Calculations on holes in Hg2TeO3 [Pma2] with r2SCAN with spin–orbit coupling yield a maximum power factor divided by relaxation time at 300 K of 5.2 ×10¹⁰ W/(m K² s), a maximum power factor divided by relaxation time at 600 K of 12 ×10¹⁰ W/(m K² s) and a maximum power factor divided by relaxation time at 900 K of 17 ×10¹⁰ W/(m K² s).